transition-state theory on r²SCAN+rVV10 with PBEsol's prefactor run on a single Ta adatom at a B step (with a triangular microfacet) of Hf(0001) (remark: this method missed its lab check on barriers; the adatom is metastable, as it's lower once it enters or rearranges the surface; the slab's magnetism may be an artefact; only a scale, as the barrier is under 3 kT) finished: per-path rate constant for hopping along the foot of the step at 400 °C = 1.5e+11 s⁻¹
rev-vdW-DF2 run on bare Rh(111), ordered monolayer of the carboxylic acid C5H10O2 (R-COOH → RCOO* + ½ H2, R = butyl), 4.02 molecules per nm², 1 per cell (remark: this kind of calculation missed its lab check; such tilts were far too large) finished: polar angle of the tail axis measured from the substrate normal = 52 °
rev-vdW-DF2//r²SCAN+rVV10 run on hydroxylated (101) face of α-cristobalite (SiO2) bearing 4.9 Q³ silanols per nm², etch step (*NH)2(*O)SiF + HF(g) + NH3(g) → (*NH)2SiF2 + *OH + NH3(g) (HF breaking the Si-O back bond, with NH3 as the proton's relay; NH in place of two of the site's O neighbours), computational cell spanning 1.63 nm² in the surface plane (remark: r2SCAN+rVV10 missed its lab check on barriers; a higher saddle may lie on the way; the products lie above the transition state; the saddle covers only a later part of the step) finished: barrier height relative to the separated reactants = -0.43 eV
r²SCAN run on 4H-silicon carbide [P6_3mc, hexagonal], complex of a Cl-for-C substitution and F in an interstitial position, C_h site, net magnetic moment 1 μB when the charge is +1 and 0 μB when it is 0 (remark: depends on the cell's size; such values missed their lab check) finished: PL FWHM (0 K, hole capture, initial charge 0) = 0.41 eV
PBEsol ΔSCF on r²SCAN+rVV10 geometries run on Si(100)-(2×1), with one Cl on each dimer atom, C atom (in CH3; bonded to 3 H, and to Si of the surface) of reacted ZnMe2 (split into CH3ClZn (with Cl from the slab, with no bond to the surface) and CH3 (on Si)), coverage 0.85 per nm² (remark: its lab check passed, but had no case like this; other products may be lower) finished: C 1s BE (vs. E_vac of the adsorbate-free surface, one-point calibration to experiment) = 289.20 eV
r²SCAN+rVV10 with HSE06 band edges run on GeAsSe [Pnna], interstitial Mn, in the growth that favours it most, with chemical potentials relative to the elements of -1.49 eV for Mn (remark: a lower state may be missing; not checked against measurements) finished: formation energy for EF in the middle of the band gap = 1.72 eV
ωB97M-V/SMD//B3LYP-D4 run on Ge-O bond-breaking step in wet etching of GeO (modeled by the Ge(OH)-OGeOH cluster) by liquid water, neat H₂O, associative path, 3 added explicit H₂O (remark: this method missed its lab check; no saddle was found, so a constrained structure stands in for it) finished: Gibbs energy of activation Δ‡G for TS1 measured from the isolated reactants (formation of the Ge-O bond, 25 °C) = 23.2 kJ mol⁻¹
TASK run on an O vacancy near the interface of HfO2 on GaN(0001), 1.5 Å into the amorphous HfO2 from interface 2, the N face, (000-1), of GaN against HfO2, at a site bonded to 3 Hf (remark: one site in one model; one charge is only metastable; the glass itself may hold the carrier; a nearby site is lower; a lower state of another sort isn't counted; the defect moves or rebonds away from this site; a lower structure may be missing; the same calculation in HSE06 missed its lab check) finished: energy of the +2/+1 transition level relative to the valence-band edge of GaN = -0.45 eV
PBEsol ΔSCF on HSE06 geometries run on As-terminated In0.5Ga0.5As(001) capped with Al2O3, As atom (bonded to 1 O at 1.79 Å, 1 Ga at 2.56 Å and 1 In at 2.70 Å; bonded to the added O; 0.9 Å into the In0.5Ga0.5As from the interface) at an As dangling bond (backed by one As, one Ga and one In) with O in place of the As (charge 0; 1.5 Å into the In0.5Ga0.5As from the interface) in a stack (remark: atoms' shifts narrowly missed their lab check; one small model of the interface; the alloy is an ordered stand-in) finished: As 3d CLS vs. the same atom with the defect absent = 0.28 eV, As 3d ΔBE, initial-state part (with defect minus without, same atom) = 0.20 eV, final-state (screening) contribution to the As 3d binding energy shift relative to the same atom in the defect-free structure = 0.08 eV
ωB97M-V/C-PCM//B3LYP-D4 run on oxidation of the Si–Ge bond in the SiGe cluster model Si(GeH3)2F-GeH3 by HO2⁻ in water, stepwise oxidative pathway, 1 M etchant, 3 added explicit waters (remark: this method missed its lab check; another of the molecules may react from a side branch more easily; ωB97M-V's barriers for Ge and SiGe are far above those from measured etch rates) finished: Gibbs energy of activation at 25 °C taken as the largest increase from the reactants or any preceding minimum = 30.4 kJ mol⁻¹, log10 of the Eyring rate constant per bond (s⁻¹) at 25 °C and 1 M etchant = 7.5
r²SCAN molecular dynamics run on reconstructed OH-terminated amorphous InGaZnO4 surface after OH-to-F exchange at 1.7 nm⁻², recoil ejection of F from the surface, 1.16 nm² slab at 0 K, F launched at 5.819 eV along the outward normal from 0.55 Å below the top atom, 1 bond to substrate In, single run (remark: the fragment may still share charge with the slab where its flight was stopped; a learned potential made the glass) finished: spin moment inside the atomic spheres of the fluorine at 7.16 fs = 0.00 μB, spin moment inside the atomic spheres of the fluorine at 15.04 fs = 0.00 μB, spin moment inside the atomic spheres of the fluorine at 22.36 fs = 0.00 μB, spin moment inside the atomic spheres of the fluorine at 32.86 fs = 0.00 μB, spin moment inside the atomic spheres of the fluorine at 43.36 fs = 0.25 μB, spin moment inside the atomic spheres of the fluorine at 55.36 fs = 0.35 μB
ωB97M-V/C-PCM//B3LYP-D4 run on Si–O bond cleavage in water of the SiON model cluster Si(NH2)2(OH)–OSiH3 by OH⁻ accompanied by N(CH3)4⁺, explicit solvation by 3 extra waters, 1 molar etchant in preassociated form, associative channel (remark: this method missed its lab check; the change with temperature is unreliable) finished: log10 of the pseudo-first-order Eyring rate constant per bond in s⁻¹ at 80 °C and 1 mol/L preassociated etchant = 5.2
GGA-PBEsol run on P substituting for Cu at the coincidence interface of Al-terminated θ-CuAl2(001) with Ta-terminated WC-type TaN(0001), one impurity atom per 1.08 nm², near-coincidence match of 3:15 surface cells, in-plane rotation 15°, misfit accommodated by straining TaN 0.1% and -3.7% (remark: the same calculation in r2SCAN missed its lab check; an idealized interface, with no sites tried inside the TaN; the fracture surfaces are metastable; a lower, rearranged form isn't counted; may depend strongly on the coverage; the conductor would break within itself first) finished: Rice-Wang ΔW_sep per solute, solute retained on the cleaved CuAl2 surface (< 0 embrittling) = -0.64 eV
r²SCAN run on IrSi [Pnma], W on Ir's site, rich limits set by the pure elements or spontaneous vacancies, ignoring other compounds (remark: not checked against measurements) finished: solution energy of W under Ir-rich conditions, relative to bulk W = 1.85 eV, solution energy of W under Si-rich conditions, relative to bulk W = 0.39 eV
r²SCAN-D4/SMD//B3LYP-D4 run on the aqueous cleavage of the Si-N bond of SiH(OH)2-NHSiH3 (a cluster model of silicon nitride) by HF2⁻ with NH4⁺, 3 further explicit waters, etchant at 1 mol/L, its parts already together, an alternative to the lowest path found, associative path (remark: this method missed its lab check; ωB97M-V's Si-N barriers are far below those from measured etch rates) finished: Gibbs energy of activation at 25 °C taken as the largest increase from the reactants or any preceding minimum = 46.1 kJ mol⁻¹
r²SCAN run on V at the Rh(111)/α-Al2O3(0001) coincidence interface with Al-terminated α-Al2O3, one impurity atom per 0.75 nm², near-coincidence match of 3:1 surface cells, in-plane rotation 30°, misfit accommodated by straining Al2O3 -2.2% and -2.2% (remark: this method missed its lab check; an idealized interface, with no sites tried inside the Al2O3; the cell's two interfaces act on each other across the thin layer; the host has moments that may be an artifact) finished: solute-induced change in the work of separation per solute atom in the Rice-Wang model, solute on the Rh side after fracture (negative = embrittling) = -0.06 eV, work of separation with solute minus that without, per area (solute on the Rh side of the fracture) = -0.01 J m-2